* B substituting for Si at the metastable form of the coincidence interface of Si-terminated NiSi2(111) with N-terminated TiN(111), one solute atom per 0.88 nm², matched at 7:12 surface cells, rotated by 10.9°, TiN strained by -2.8% and -2.8%: r2SCAN (remark: not checked against measurements; an idealized interface, with no sites tried inside the TiN; the clean interface may be only metastable; the fracture surfaces are metastable; the conductor would break within itself first) free-surface segregation energy from a substitutional site in bulk NiSi2 (negative if bound) (solute on the TiN fracture surface) -2.30 eV
* Al_Si substitutional defect at the coincidence interface formed by the Si-terminated (111) surfaces of NiSi₂ and zinc-blende SiC, one solute atom per 1.13 nm², matched at 9:13 surface cells, rotated by 13.9°, SiC strained by 2.9% and 2.9%: r2SCAN (remark: not checked against measurements; an idealized interface, with no sites tried inside the SiC; the conductor would break within itself first) free-surface segregation energy from a substitutional site in bulk NiSi2 (negative if bound) (solute on the NiSi2 fracture surface) 0.06 eV